crystal & symmetry & system & method & theoretical Eg [eV] \\
\hline
LiLa2O3H & Immm & (010) surface, 7.5 Å film & DFT-r2SCAN & 3.28 \\
InGa2AlP4 & P3m1, no. 156 & - & DFT-PBEsol & 1.00 \\
Sr2Ca2Mg & I4/mmm & (100) surface, 4.2 Å film & DFT-HSE06 & 0.00 \\
CaAuPb2 & P4/nmm, no. 129 & - & HISS & 0.00 \\
Y2AuAg3 & P4mm & (110) surface, 10.4 Å film & DFT-HSE06 & 0.00 \\
BaFeRhAs2 & I-4m2 & (100) surface, 4.0 Å film & PBEsol+SOC & 0.00 \\
Sc3Ru2Ni & P4/mmm & (110) surface, 4.5 Å film & DFT-PBEsol & 0.00 \\
BaFeSi3 (100) surface & I4mm, no. 107 & d_slab = 12.7 Å & HISS & 0.00 \\
LaS2 & Immm, no. 71 & - & DFT-HSE06 & 2.48 \\
KNa2VO4 & - & (100) film, about 14 Å thick (on the ordered crystal's own axes), with S for the outermost O & HSE12 & 3.56 \\
Cu4TiTe4 & I-42m & - & DFT-HSE06 & 1.60 \\
BaPd2Ge & P63/mmc, no. 194 & - & DFT-HSE06 & 0.00 \\
CdSnO2 & P21/m, no. 11 & - & HSE12 & 1.81 \\
K2Po & Fm-3m, no. 225 & - & WC & 1.57 \\
FePt4Zn & P4/mmm & (101) surface, 10.6 Å film & DFT-r2SCAN & 0.00 \\
TiZrTaSe6 & R3, no. 146 & freestanding sheet, 2 ML & HSE06+D3(BJ) & 0.00 \\